Simulation summary

Task: estimate the transition-state theory with Eckart tunneling on ωB97M-V//ωB97X-D3(BJ) result for the gas-phase reaction Ru(CH2CHCH2)2(cod) + AlCl3 → Ru(CH2CHCH2)Cl(cod) + Al(CH2CHCH2)Cl2 (cod: 1,5-cyclooctadiene) (remark: not checked against measurements; in ωB97M-V at 300 °C it's limited by the products' separation, so only an upper bound).
Answer: common logarithm of the limiting high-pressure reaction probability per collision at 100 °C -14.6, common logarithm of the limiting high-pressure reaction probability per collision at 200 °C -11.0, common logarithm of the limiting high-pressure reaction probability per collision at 300 °C -8.6 and common logarithm of the limiting high-pressure reaction probability per collision at 400 °C -7.1

Task: estimate the binary-encounter-Bethe (BEB) theory on G0W0 levels//ωB97X-D3(BJ) result for gaseous GaH3(NHMe2) (name: (dimethylamine)trihydridogallium) (remark: not checked against measurements).
Answer: total electron impact ionisation cross-section at 100 eV 12.6 Å², total electron impact ionisation cross-section at 200 eV 10.1 Å², total electron impact ionisation cross-section at 500 eV 6.18 Å² and total electron impact ionisation cross-section at 1000 eV 3.85 Å²

Task: estimate the DFT-r2SCAN result for an O atom (bonded to 2 In and 1 Ga; 2.89 Å from the defect) at an O vacancy with one H 2.5 Å away (charge -1; as H on metal; the missing O was bonded to 2 In and 1 Ga; the metals nearest to the vacant site are In at 1.4 Å, Ga at 1.6 Å, In at 2.2 Å, In at 3.2 Å and In at 3.5 Å) in amorphous In-Ga-Zn oxide (In:Ga:Zn = 10:1:1) (remark: such values missed their lab check; a learned potential made the glass; metals trap two of the electrons, and in HSE06 such forms are almost never as stable as charge +1).
Answer: ¹⁷O quadrupolar coupling constant C_Q 4.94 MHz and EFG tensor asymmetry 0.31

Q: What does transition-state theory on RPBE with r2SCAN+rVV10's prefactor give for a single Ni adatom at a B step (with a triangular microfacet) of Ag(111) (remark: the same calculation in r2SCAN+rVV10 missed its lab check on barriers; only a scale, as the barrier is under 3 kT)?
A: The hop frequency per pathway on the terrace at 25 °C is 3.2e+11 s⁻¹, the hop frequency per pathway on the terrace at 100 °C is 4.7e+11 s⁻¹, the hop frequency per pathway on the terrace at 250 °C is 7.2e+11 s⁻¹ and the hop frequency per pathway on the terrace at 400 °C is 9.1e+11 s⁻¹.

Q: What does r2SCAN on r2SCAN+rVV10 geometries give for a surface Si atom (bonded to 3 C, and to S of the adsorbate; 0.1 Å above the adsorbate-free surface's top heavy atom) beside reacted EtSH (split into C2H5S (on Si) and H (on C)) on bare 4H-SiC(11-20) (coverage 0.93 per nm²) (remark: other products may be lower)?
A: The ground-state Bader charge of Si is 2.73 e and the Bader charge of Si with the core hole (hole charge included) is 1.67 e.

Q: What does r2SCAN+rVV10 give for the reaction Si-C + HBr → Si-Br + H-C of one molecule with one Si-C bond in amorphous SiOCN with 11% H (modelled as Si40O40N18C10H14) (at one 1.84 Å bond picked as typical, with the attacked Si bonded to 1 O and 3 C, and the leaving C to 2 H and 2 Si at angles of 105°, 109° and 114° to the bond) (remark: barely checked against measurements; the glass is a bond-switching model; probably about 0.2 eV too low, to judge by coupled cluster on molecules; the highest of 2 saddles; a higher saddle may lie on the way)?
A: The energy of the transition state with respect to the separated reactants (free molecule and glass) is 2.42 eV and the ΔE‡ relative to the molecule's lowest minimum beside the bond is 3.02 eV.

Q: What does rev-vdW-DF2//r2SCAN+rVV10 give for HCOOH/In0.5Ga0.5As(110), clean surface (adsorbed without dissociation, 0.69/nm²) (remark: the same calculation in r2SCAN+rVV10 missed its lab check; the alloy is an ordered stand-in)?
A: The energy of adsorption, negative when adsorption is favorable is -0.69 eV.

Task: estimate the r2SCAN+rVV10//rev-vdW-DF2 result for SiH3SiH2SiH2 adsorbed on Si-terminated CoSi2(111) precovered with 0.7 iPr-dad per nm² (1.49 nm² cell, iPr-dad: 1,4-diisopropyl-1,4-diazabutadiene) (remark: the same calculation in rev-vdW-DF2 missed its lab check on clean surfaces; an adsorbed state may be short-lived).
Answer: formation energy w.r.t. SiH4(g) + H2(g) -1.29 eV

Task: estimate the harmonic transition-state theory on RPBE//rev-vdW-DF2 result for the reaction Ti(N(CH3)2)2Cl2* + H* → Ti(N(CH3)2)Cl2* + HN(CH3)2* on Si/Ti-terminated C54-TiSi2(131) (axes a < b < c).
Answer: log10 k_fwd (s⁻¹ per site, unit coverages) at 200 °C 2.8, log10 k_fwd (s⁻¹ per site, unit coverages) at 300 °C 4.8, log10 k_fwd (s⁻¹ per site, unit coverages) at 400 °C 6.2 and log10 of the reverse rate constant in s⁻¹ at 300 °C, per site at unit coverages -10.4

Q: What does collision theory for hard spheres 5 Å across give for the gas-phase oxidative addition of HI to Ir(Me-amd)(CO) to give IrH(Me-amd)I(CO) (Me-amd: N,N'-dimethylacetamidinate) (remark: not checked against measurements; no saddle was found, and the real rate may be far lower; may be far slower at low pressure)?
A: The common logarithm of an upper bound on the second-order rate coefficient in cm³ molecule⁻¹ s⁻¹ at 100 °C in the infinite-pressure limit is -9.6, the common logarithm of an upper bound on the second-order rate coefficient in cm³ molecule⁻¹ s⁻¹ at 200 °C in the infinite-pressure limit is -9.6, the common logarithm of an upper bound on the second-order rate coefficient in cm³ molecule⁻¹ s⁻¹ at 300 °C in the infinite-pressure limit is -9.5 and the common logarithm of an upper bound on the second-order rate coefficient in cm³ molecule⁻¹ s⁻¹ at 400 °C in the infinite-pressure limit is -9.5.

Task: estimate the ωB97X-D3(BJ) result for the reactant complex of the gas-phase ligand exchange Ni(tmeda)Cl2 + SiH3N(CH3)2 → Ni(N(CH3)2)(tmeda)Cl + SiH3Cl (triplet; tmeda: tetramethylethylenediamine).
Answer: Ni–Cl distance (bond broken in the reaction) 2.29 Å, MBO of the Ni–Cl bond that breaks in the reaction 0.68, Si–N distance (bond broken in the reaction) 1.79 Å, MBO of the Si–N bond that breaks in the reaction 0.88, Ni-N bond distance (bond that forms during the reaction) 2.23 Å and Ni-N Mayer bond order (bond formed by the reaction) 0.33

Q: What does HSE06 on r2SCAN+rVV10 geometries give for Sr-doped polar orthorhombic Hf0.5Zr0.5O2 (Pca2₁) with Sr on 3.12% of cation sites and charge-compensating vacancies on 1.56% of O sites (epitaxial constraint: polar phase (001), biaxial strain -1%, orientation of lowest energy for this phase, 1 SQS, Zr16Hf15SrO63) (remark: not checked against measurements)?
A: The total energy relative to the ferroelectric orthorhombic (Pca2_1) film is 0.0 meV per formula unit.

Q: What does HSE06//r2SCAN+rVV10 give for the reaction N(surface) + 3 HF(g) → 3 F(surface) + NH3(g) on (10-10) surface of AlN, capped with one F per top-layer Al and one H per top-layer N, after removal of 4.3 N per nm² with 3 F put in place of each (periodic surface cell, 0.93 nm² in area) (remark: not checked against measurements; a rebuilt layer, which a real surface needn't reach)?
A: The ΔEr averaged over coverage from 0 to this value is -2.83 eV.

Q: What does ωB97M-V/SMD//B3LYP-D4 with 12 explicit outer waters give for aqueous [Ag(C2H7NO)2]⁺ (T-shaped, singlet, ligand bound by 1 alcohol OH and 2 amine N, protonated at alcohol O and coordinated alcohol O; ligand, in any protonation state: ethanolamine)?
A: The sum of IAO charges on the outer-shell water molecules is 0.03 e.

Q: What does DFT-HSE06 give for Zr-site vanadium in monoclinic ZrO2 (charge +2, spin 1/2, about C1 symmetry, nucleus: O with 3 Zr at 2.05 to 2.16 Å, 2.61 Å from the atom with the most spin) (remark: a lower, rearranged state exists)?
A: The isotropic hyperfine interaction with the oxygen-17 nucleus is -12.4 MHz, the ¹⁷O anisotropic hfi parameter (A∥ − a)/2 is -13.6 MHz, the CQ(¹⁷O) is -0.72 MHz, the asymmetry parameter of the electric-field-gradient (EFG) tensor is 0.72, the net spin within the atom's Voronoi cell is 0.079 electrons and the atomic s spin population ρs (PAW sphere) is 0.002 electrons.

Task: estimate the r2SCAN on r2SCAN+rVV10 geometries result for intact adsorbed WF6 on TaN(100) (cubic, clean, distorted) (at a coverage of 0.65/nm²) (remark: the thin slab distorts; the surface is metastable, as it has a lower form; a lower magnetic state wasn't used; a bond of the surface opens).
Answer: work function with the adsorbate present 4.67 eV